Calculated properties

dehydrated amorphous SiO₂ with 1.4 free OH groups per nm² and strained, exposed Si atoms, reaction MoCl5 → MoCl4* + Cl* at a full inhibitor layer of aniline (bound by aniline → C6H6N* + H*; 1.4 per nm²), 1.45 nm² cell / HSE06-D3(BJ)//r2SCAN+rVV10 (remark: not checked against measurements; its electronic state is in doubt; one patch of a glass that a learned potential made; the slab has a lower form) / transition-state energy relative to the separated reactants 0.43 eV / barrier height measured from the adsorbed state 1.52 eV
amorphous Si3N4 with 4.3 NH2 and 4.3 NH per nm², reaction N-H* + WOCl4 → N-WCl4(OH)*, 1.16 nm² cell / optB88-vdW//r2SCAN+rVV10 (remark: r2SCAN+rVV10 missed its lab check on barriers; its edge-sharing tetrahedra may be unusually reactive; one patch of a glass that a learned potential made; other bonds change too; the slab has a lower form) / transition-state energy relative to the separated reactants -0.61 eV
bare Ru(0001), reaction HfCp(NMe2)3 → C11H22HfN3* + H* (by C-H scission; HfCp(NMe2)3 = (cyclopentadienyl)tris(dimethylamido)hafnium) at a full inhibitor layer of iodoethane (bound by EtI → C2H4* + I* + ½ H2; 2.5 per nm²), 1.57 nm² cell / rev-vdW-DF2//r2SCAN+rVV10 (remark: not checked against measurements; an unconfirmed saddle) / transition-state energy relative to the separated reactants 0.08 eV / barrier height measured from the adsorbed state 0.83 eV / ΔE‡ shift of the TS level by the inhibitor (inhibited − uninhibited, best site on each) 2.42 eV
amorphous Al₂O₃ with 7.2×10¹⁴ OH/cm², reaction Mo(CO)6 → Mo(CO)5* + CO at a full inhibitor layer of ethanol (bound by EtOH + OH* → C2H5O* + H2O; 5.4 per nm²), 1.11 nm² cell / HSE06-D3(BJ)//r2SCAN+rVV10 (remark: not checked against measurements; a higher saddle may lie on the way; a surface atom is drawn up, over an unknown barrier; an unconfirmed saddle; one patch of a glass that a learned potential made; the slab has a lower form) / transition-state energy relative to the separated reactants 2.38 eV / barrier height measured from the adsorbed state 2.99 eV